Computed values

Within r2SCAN+U, SrMn(SeO₄)₂ in R-3 is found to have an on-site magnetic moment m_Mn of 4.30 μ_B.
Within r2SCAN+U, BaPu(BO₃)₂ in R-3 is found to have an on-site magnetic moment m_Pu of 3.61 μ_B.
Within DFT-r2SCAN, ZnVTeO₆ in C2/c is found to have an on-site magnetic moment m_V of 0.77 μ_B.
CoGaCr2O6 in R3 was studied in r2SCAN+U, where its on-site magnetic moment m_Co equals 0.15 μ_B.
Within DFT-r2SCAN, Na₃Ca(BO₃)₂ in P-3m1 is found to have an on-site magnetic moment m_O of 0.12 μ_B.
SrCo12B6 in R-3m was studied in DFT-r2SCAN, where its on-site magnetic moment m_Sr equals -0.04 μ_B and its on-site magnetic moment m_B equals -0.08 μ_B.
MoNi₂Rh₂ in C2/m was studied in DFT-r2SCAN, where its on-site magnetic moment m_Mo equals -0.04 μ_B.
FrN₄ in P6/mmm was studied in r2SCAN+rVV10, where its on-site magnetic moment m_N equals 0.07 μ_B.